r²SCAN predicts that Lu2InSn3O6 in C2/m has a DOS within ~0.4 eV of E_F of 0.124 states/eV per atom. r²SCAN+rVV10 gives Sc2BiO2 in I4/mmm a DOS within ~0.4 eV of E_F of 0.116 states/eV per atom. HSE12 gives MoNi3Al2 in P4/mmm a DOS within ~0.4 eV of E_F of 0.416 states/eV per atom. HSE06 gives CaPdRuSiGe in C222_1 a DOS within ~0.4 eV of E_F of 0.270 states/eV per atom, an arithmetic mean of the Voigt and Reuss shear moduli of 73.47 GPa, a Hill Young's modulus E_H of 182.7 GPa, an ω_max(Γ) of the simulation cell of 370.5 cm⁻¹, an enthalpy of mixing ΔH_mix from the I-4m2 end members CaPdRuGe2 and CaPdRuSi2 of -4.319 meV atom⁻¹ and a polycrystalline Poisson's ratio ν (Hill average) of 0.243.